Within DFT (LDA), Mn3 N1 (No. 187) (remark: doubtful: it includes the strain energy of another functional's geometry) is found to have a formation energy per atom of -0.48 eV atom⁻¹. When Mn3 N1 (phase not stated) is measured, the formation enthalpy is -31.2 kcal/mol (298 K).